According to r2SCAN+D4, Cd substituting for Bi in Bi2O2Se [I4/mmm] (1 in 10) (remark: doubtful) has a total spin magnetic moment of the cell of 1 Bohr magnetons.
At the r2SCAN+rVV10 level, a substitutional W impurity at the Ta site (W_Ta) (site 1 of 3) in rhombohedral C7 Hf2 Ta5 [R-3m, No. 166] (20% W) shows a near-Fermi-level density of states (DOS, window half-width ≈ 0.4 eV) of 0.273 states/eV per atom.
According to r2SCAN meta-GGA, a neutral S vacancy in Sc2MnS4 [Fd-3m] (28-atom cell) (remark: not the ground state) has a mean outward relaxation of the nearest neighbours around the defect of 0.687 angstrom and a maximum change in position of a host atom of 1.784 angstrom.
At the DFT (PBEsol) level, orthorhombic Pt5 Ti1(100) surface [Cmmm, No. 65] (3.9 Å film) shows a specific surface energy of 2.41 J/m^2.
At the BEEF-vdW level, orthorhombic Bi1 Sc5 Se4(001) surface [Immm, No. 71] (9.7 Å film) shows a near-Fermi-level density of states (DOS, window half-width ≈ 0.2 eV) of 0.799 states/eV per atom.
According to DFT (PBEsol), monoclinic C3 Ti2 V2(001) surface [C2/m, No. 12] (14.8 Å film) has a magnetization M of 0.09 μB per atom.
At the r2SCAN+rVV10 level, V2CdCl6 [C2/m] (remark: not the ground state) shows a ΔEf of -1.64 eV/atom.
At the r2SCAN+rVV10 level, a sheet of NbW2S3Te3 [Cm] (2 layers) (remark: doubtful) shows a WF of 5.05 eV.